First-principles data

| Formula | Case | Theory | Remark | Voronoi spin population of the atom [electrons] |
|---|---|---|---|---|
| ferroelectric orthorhombic HfO$_2$ | nearest-neighbor H$_{i}$–Ti$_{Hf}$ pair, charge -2, spin 1/2, about C1 symmetry, nucleus: Hf with 7 O at 2.05 to 2.29 Å, 3.39 Å from the atom with the most spin | PBEsol on HSE06 geometries | the electron may be partly the host's own | 0.007 |